## AlB2N3 (space group I-4m2), at 3 GPa
GW (G0W0 from HSE06) results
calculated electronic band gap: 5.1 eV

## Cu4 Sn1 (space group I4/m, No. 87)
r2SCAN+SOC results
calculated electronic band gap: 0.0 eV

## Cs2 Ge1 P2 (space group Ibam, No. 72), biaxial ε_∥ = -2.4%, (100) plane
DFT (LDA) results
calculated electronic band gap: 0.9 eV

## Bi2 Br3 I1 P2 Te4 (space group Cm, No. 8)
evGW@r2SCAN results
calculated electronic band gap: 1.1 eV

## Ga1 Rh1 Ti1 W1 (space group Imm2, No. 44)
HISS results
calculated electronic band gap: 0.0 eV

## Zr2Nb2CO3 (space group Cmmm), on the lattice of Zr2Nb2CN3
optB88-vdW results
calculated electronic band gap: 0.0 eV

## Cd2SSe (space group I41/amd), +0.75% biaxial strain in the (001) plane
HISS results
calculated electronic band gap: 1.0 eV

## Na2InYIBr5 (space group P1), on the lattice of Na2InSbIBr5
MS2 results
calculated electronic band gap: 3.3 eV

## Al1 In1 N4 Sc2 (space group C2/m, No. 12), uniaxial ε_[100] = -2.4%, ε_⊥ = 0
rVV10 results
calculated electronic band gap: 1.5 eV

## TaW2MoP4 (space group P3m1)
HISS results
calculated electronic band gap: 0.0 eV

## Se4 Sn2 Te2 V1 (space group C2/m, No. 12), same cell size and shape as VPt2Se4Te2
DFT-HSE06 results
calculated electronic band gap: 0.0 eV

## Ba1 Ga1 (space group R-3m, No. 166), +3% [11-20] uniaxial strain
DFT-HSE06 results
calculated electronic band gap: 0.0 eV

## Gd3 N1 Sc1 (space group Pm-3m, No. 221)
DFT-PBEsol results
calculated electronic band gap: 0.0 eV

## KMgSb (space group P4/nmm)
HSE12 results
calculated electronic band gap: 2.1 eV

## Hf3N4 (space group Fd-3m)
r2SCAN+D3(BJ) results
calculated electronic band gap: 1.3 eV
experimental value: Hf3N4 (cubic Th3P4 type, I-43d): band gap 1.8 eV (nearly direct; spectroscopy combined with theory, soft X-ray spectroscopy)

## LaSc2H3At6 (space group Cm), on the lattice of LaSc2F3At6
DD-RSH-CAM results
calculated electronic band gap: 3.1 eV

## cubic CdS (space group F-43m, No. 216), +0.8% [111] uniaxial strain
DFT-HSE06 results
calculated electronic band gap: 1.8 eV
experimental value: unstrained CdS (sphalerite, F-43m): band gap 2.42 eV (298 K)

## Mn1 O4 Pt1 (space group P-1, No. 2)
DFT-HSE06 results
calculated electronic band gap: 2.2 eV

## Hf1 N4 Ta2 V1 (space group P4mm, No. 99)
DFT-HSE06 results
calculated electronic band gap: 0.0 eV

## Ni1 O6 Se1 Sr1 (space group P312, No. 149), pressurized to 4 GPa
DFT-r2SCAN results
calculated electronic band gap: 1.7 eV

## Cr1 Ni1 (space group P4/mmm, No. 123)
DFT-HSE06 results
calculated electronic band gap: 0.0 eV

## C3 Pb1 Si3 Sn1 (space group Pm, No. 6), biaxial ε_∥ = -2%, (001) plane
DFT-r2SCAN results
calculated electronic band gap: 0.0 eV

## BaPdCuAl (space group R3m)
WC results
calculated electronic band gap: 0.0 eV

## L12 CrPt3 (space group Pm-3m, No. 221), biaxial ε_∥ = +1.5%, (001) plane
r2SCAN+SOC results
calculated electronic band gap: 0.0 eV